Computed values

Crystal, System, Theory, Remark, Activation energy (Ea) relative to the adsorbed reactant state [eV], Reverse barrier referenced to the products adsorbed separately [eV], "Change in transition-state energy from the clean surface, with both energies relative to the gas [eV]"
decomposition of surface-bound CH3CH2I to surface-bound C2H5 and I on Ru(0001) already carrying 4.9 I adatoms per nm², cell cross-section 1.02 nm^2, optB88-vdW//rev-vdW-DF2, the same calculation in rev-vdW-DF2 missed its lab check on clean surfaces' barriers; further bonds break past the saddle, 0.25, 0.85, 0.78